Simulation summary

According to r2SCAN, ZrY$_2$O$_5$ in P2$_1$/c, No. 14 (temperature: 300) has a c-axis κ$_{lat}$ at 300 K from first-principles Boltzmann transport (r²SCAN) of 1.61 W/mK.
According to r2SCAN, MgHfO3 in R-3 (temperature: 300) has a c-axis κ$_{lat}$ at 300 K from first-principles Boltzmann transport (r²SCAN) of 9.53 W/mK.
According to r2SCAN, kesterite SnBeCu$_2$S$_4$ (temperature: 300) has a c-axis κ$_{lat}$ at 300 K from first-principles Boltzmann transport (r²SCAN) of 6.99 W/mK.
At the r2SCAN level, USc$_2$O$_6$ in P321, No. 150 (temperature: 300) shows a c-axis κ$_{lat}$ at 300 K from first-principles Boltzmann transport (r²SCAN) of 3.85 W/mK.
According to r2SCAN, ZnLaSbO in P4/nmm, No. 129 (temperature: 300) has a c-axis κ$_{lat}$ at 300 K from first-principles Boltzmann transport (r²SCAN) of 1.41 W/mK.
According to r2SCAN, TiMgN$_2$ in P2/c, No. 13 (temperature: 300) has a c-axis κ$_{lat}$ at 300 K from first-principles Boltzmann transport (r²SCAN) of 6.92 W/mK.
According to r2SCAN+rVV10, BeZnTe$_2$ in I$\bar{4}$2d, No. 122 (temperature: 300) has a c-axis κ$_{lat}$ at 300 K from first-principles Boltzmann transport (r²SCAN) of 15.94 W/mK and a Δκ$_L$/κ$_L$ from natural to isotopically pure composition (r2SCAN+vdW, 300 K) of 6.0 %.
At the r2SCAN level, Ga$_4$GeSb$_2$Se in I$\bar{4}$2m, No. 121 shows a c-axis κ$_{lat}$ at 300 K from first-principles Boltzmann transport (r²SCAN) of 8.30 W/mK.
At the r2SCAN level, Ga$_2$MgGeN$_4$ in Pmn2$_1$, No. 31 (temperature: 300, grain: 20) shows a c-axis κ$_{lat}$ at 300 K from first-principles Boltzmann transport (r²SCAN) of 97.11 W/mK.
According to r2SCAN+rVV10, BiSc3S6 in Fdd2 (temperature: 300) has a c-axis κ$_{lat}$ at 300 K from first-principles Boltzmann transport (r²SCAN) of 2.08 W/mK.
According to r2SCAN, SnHfO$_4$ in P2/c, No. 13 (temperature: 300, grain: 20) has a c-axis κ$_{lat}$ at 300 K from first-principles Boltzmann transport (r²SCAN) of 17.95 W/mK.
At the r2SCAN level, SnBeAg$_2$Te$_4$ in I$\bar{4}$, No. 82 (temperature: 300) shows a c-axis κ$_{lat}$ at 300 K from first-principles Boltzmann transport (r²SCAN) of 1.67 W/mK.